DFT results

When ZrTi₂Se₆ in P3̄m1, No. 164 (uniaxial strain ∥ [11̄00]: -1.2%) is calculated with r2SCAN+D3(BJ), the lowest Γ-point phonon frequency excluding acoustic modes (imaginary reported as negative) is 23.84 cm^-1.
When InGaN2 in R3m is calculated with PET-OMat-S (machine-learned potential), the lowest Γ-point phonon frequency excluding acoustic modes (imaginary reported as negative) is 65.25 cm^-1.
When CsRb₂KF₄ in Imm2, No. 44 is calculated with PBEsol, the lowest Γ-point phonon frequency excluding acoustic modes (imaginary reported as negative) is -53.18 cm^-1, the orientationally averaged electronic relative permittivity ε_r,∞ is 2.180 and the long-wavelength refractive index n_∞ averaged over polarisation directions is 1.476.
We ran r2SCAN on CsIF₆ in R3̄, No. 148 (remark: doubtful: two programs disagree under PBEsol) and found that its lowest Γ-point phonon frequency excluding acoustic modes (imaginary reported as negative) is -76.10 cm^-1.
We ran PBEsol on Mg2YCu2 in I4/mmm and found that its lowest Γ-point phonon frequency excluding acoustic modes (imaginary reported as negative) is 114.5 cm^-1.
When LiRuF6 in P312 (+3% biaxial strain in the (11-20) plane) is calculated with HSE06, the lowest Γ-point phonon frequency excluding acoustic modes (imaginary reported as negative) is 97.11 cm^-1.
When Na₂Hf₂O₅ in C2/m, No. 12 (uniaxial strain ∥ [100]: +1.5%) is calculated with r2SCAN, the lowest Γ-point phonon frequency excluding acoustic modes (imaginary reported as negative) is 47.30 cm^-1, the orientationally averaged electronic relative permittivity ε_r,∞ is 2.875 and the long-wavelength refractive index n_∞ averaged over polarisation directions is 1.696.
We ran HSE06 on LaPt₄Zn in Cmmm, No. 65 and found that its lowest Γ-point phonon frequency excluding acoustic modes (imaginary reported as negative) is 59.61 cm^-1.
We ran PET-OMat-S (machine-learned potential) on epsilon-Fe₃N and found that its lowest Γ-point phonon frequency excluding acoustic modes (imaginary reported as negative) is 133.9 cm^-1.
We ran SevenNet-l3i5 (machine-learned potential) on ScTaO4 in Cmc21 and found that its lowest Γ-point phonon frequency excluding acoustic modes (imaginary reported as negative) is 28.31 cm^-1.
When BaMg₄Sn₂Si in P4/mmm, No. 123 is calculated with PBEsol, the lowest Γ-point phonon frequency excluding acoustic modes (imaginary reported as negative) is 53.32 cm^-1.
We ran SOGGA on BaMgAu₂ in R3̄m, No. 166 and found that its lowest Γ-point phonon frequency excluding acoustic modes (imaginary reported as negative) is 69.27 cm^-1.
We ran GFN1-xTB (tight binding) on Pb₅SnTe₆ in C2/m, No. 12 and found that its lowest Γ-point phonon frequency excluding acoustic modes (imaginary reported as negative) is 37.61 cm^-1.
We ran PBEsol on Pt₄AuCu in P4/mmm, No. 123 and found that its lowest Γ-point phonon frequency excluding acoustic modes (imaginary reported as negative) is 49.31 cm^-1, its ab-plane electron-phonon resistivity at 300 K is 11.13 μΩ-cm, its c-axis electron-phonon resistivity at 300 K is 13.89 μΩ-cm, its electron-phonon coupling parameter is 0.370 and its electron mean free path (EMFP) at 300 K is 6.927 nm.
When AgIn₂NiBiSb in C2, No. 5 (under an applied pressure of 8 GPa) is calculated with PBEsol, the lowest Γ-point phonon frequency excluding acoustic modes (imaginary reported as negative) is 47.33 cm^-1.
When Ga4NP2As in I-42m (+3.6% shear strain between [110] and [001]) is calculated with GFN1-xTB (tight binding), the lowest Γ-point phonon frequency excluding acoustic modes (imaginary reported as negative) is 86.34 cm^-1.
When Ga₂Al₂N₃P in Cm, No. 8 is calculated with PBEsol, the lowest Γ-point phonon frequency excluding acoustic modes (imaginary reported as negative) is 128.4 cm^-1.
We ran PET-OMat-S (machine-learned potential) on La2AuCuGe2 in P-6m2 and found that its lowest Γ-point phonon frequency excluding acoustic modes (imaginary reported as negative) is -65.89 cm^-1.
When ZrTeHCl in R3m, No. 160 is calculated with HSE06+D3, the lowest Γ-point phonon frequency excluding acoustic modes (imaginary reported as negative) is 137.8 cm^-1.
When Sc₂Tl₂SSe₃ in P3m1, No. 156 is calculated with PET-OMAD-S (machine-learned potential), the lowest Γ-point phonon frequency excluding acoustic modes (imaginary reported as negative) is 34.88 cm^-1.
When ordered HgS₀.₇₅Se₀.₂₅ in I4/mmm, No. 139 is calculated with r2SCAN, the lowest Γ-point phonon frequency excluding acoustic modes (imaginary reported as negative) is 39.36 cm^-1.
We ran SevenNet-l3i5 (machine-learned potential) on Y₃PS₂ in Immm, No. 71 and found that its lowest Γ-point phonon frequency excluding acoustic modes (imaginary reported as negative) is 93.58 cm^-1.
When Ti₄PAsBiSb in P2/m, No. 10 (+3% biaxial strain parallel to (001), zero out-of-plane strain) is calculated with MACE-MPA-0 (machine-learned potential), the lowest Γ-point phonon frequency excluding acoustic modes (imaginary reported as negative) is 58.80 cm^-1.
When Zr4RhIn in P4/mmm is calculated with MACE-MPA-0 (machine-learned potential), the lowest Γ-point phonon frequency excluding acoustic modes (imaginary reported as negative) is 75.00 cm^-1.
When In₅ScN₆ in P31m, No. 157 is calculated with r2SCAN, the lowest Γ-point phonon frequency excluding acoustic modes (imaginary reported as negative) is 93.09 cm^-1, the orientation-averaged phonon thermal conductivity at 300 K is 54.09 W/(m K), the phonon thermal conductivity perpendicular to the c-axis at 300 K is 50.38 W/(m K), the c-axis lattice thermal conductivity at 300 K is 61.52 W/(m K) and the isotropic average of the lattice thermal conductivity tensor at 300 K in the absence of isotopic disorder is 54.41 W/(m K).
When Ta₃P₅ in Cmcm, No. 63 (+3% (010) biaxial strain) is calculated with PBEsol (remark: doubtful: it relaxed to a cell whose proportions differ from the given one's by over 8%), the lowest Γ-point phonon frequency excluding acoustic modes (imaginary reported as negative) is 38.81 cm^-1.
We ran HSE06 on Ru₂RhAl₃ in Cmmm, No. 65 (cell parameters taken from Ru₂NiAl₃) and found that its lowest Γ-point phonon frequency excluding acoustic modes (imaginary reported as negative) is 141.9 cm^-1.
When WPd₃ in P6₃/mmc, No. 194 is calculated with PBEsol, the lowest Γ-point phonon frequency excluding acoustic modes (imaginary reported as negative) is 101.0 cm^-1, the ab-plane electron-phonon resistivity at 300 K is 16.32 μΩ-cm, the c-axis electron-phonon resistivity at 300 K is 74.58 μΩ-cm, the electron-phonon coupling parameter is 0.344 and the electron mean free path (EMFP) at 300 K is 6.225 nm.
When TiGeO₄ in I4̄m2, No. 119 (+2% (001) biaxial strain) is calculated with PBEsol, the lowest Γ-point phonon frequency excluding acoustic modes (imaginary reported as negative) is 172.1 cm^-1.
We ran vdW-DF-C09 on Ba2CN2I2 in C2/m and found that its lowest Γ-point phonon frequency excluding acoustic modes (imaginary reported as negative) is 54.81 cm^-1.
When BeHg₃S₂Se₂ in Fmm2, No. 42 (+1% (001) biaxial strain) is calculated with SevenNet-0+D3(BJ) (machine-learned potential), the lowest Γ-point phonon frequency excluding acoustic modes (imaginary reported as negative) is 23.70 cm^-1.
We ran r2SCAN on NbPtSi₂ in P4/nmm, No. 129 and found that its lowest Γ-point phonon frequency excluding acoustic modes (imaginary reported as negative) is 68.66 cm^-1.